Calculated properties

a single Cu adatom on Cu(100) with Sn in a quarter of its top layer was studied in transition-state theory on PBEsol with r2SCAN+rVV10's prefactor (remark: not checked against measurements; the adatom is partly embedded, or the surface buckles under it; the added element's arrangement is assumed; the prefactor is assumed, and may be tenfold off), where its atomic exchange rate per path, adatom with surface atom, at 25 °C equals 5.5e+06 s⁻¹, its atomic exchange rate per path, adatom with surface atom, at 100 °C equals 9e+07 s⁻¹, its atomic exchange rate per path, adatom with surface atom, at 250 °C equals 2.2e+09 s⁻¹ and its atomic exchange rate per path, adatom with surface atom, at 400 °C equals 1.3e+10 s⁻¹.

Within r2SCAN+rVV10//rev-vdW-DF2, the reaction MoO2Cl2* → MoO2Cl* + Cl* on Si-terminated tetragonal MoSi2(112) precovered with 5.6 I per nm² (1.24 nm² cell) (remark: the same calculation in rev-vdW-DF2 missed its lab check on clean surfaces' barriers; the surface itself rearranges; the layer rearranges into a higher form than its reference, and a lower one may exist; the search may have missed a lower arrangement of the layer; only an estimate, as no saddle converged; further bonds break past the saddle) is found to have an activation energy (E_a) relative to the adsorbed reactant state of 0.56 eV, an E_TS − E(gas-phase reactant) of -1.58 eV and a transition-state energy relative to that on the clean surface, both referenced to the gas phase of 1.69 eV.